First-principles data

Calculations on a corundum-type V₂O₃(0001) slab (R3̄c) (t_film = 9.6 Å) with PBE yield an electronic DOS in a window of about ±0.2 eV centered on the Fermi energy of 0.519 states/eV per atom, a degree of spin polarisation around EF of 79.41 % and a largest on-site spin moment of 1.779 μB.
Calculations on ZrPtSe2Te2 (Pm) with PBEsol (remark: doubtful) yield an electronic DOS in a window of about ±0.2 eV centered on the Fermi energy of 0.148 states/eV per atom.